Calculated properties

[r²SCAN+SOC] Sc-W compound ScW (No. 129), (110) surface plane, film 9.1 angstroms in thickness (remark: doubtful: it includes the strain energy of another functional's geometry): surface energy σ = 1.84 J m-2
[HSE06] Sc-Au-Ag-Ga compound ScAuAgGa (No. 216), (110) surface plane, film 6.9 angstroms in thickness (remark: doubtful: it includes the strain energy of another functional's geometry): surface energy σ = 1.07 J m-2
[PBEsol] HfPdNiAl (P-6m2), (11-20) surface, 10.4 Å film: surface energy σ = 2.10 J m-2
[PET-OMat-S (machine-learned potential)] Ta3NbP4 (tantalum niobium phosphide) (No. 44), (100) surface plane, film 6.6 angstroms in thickness: surface energy σ = 2.34 J m-2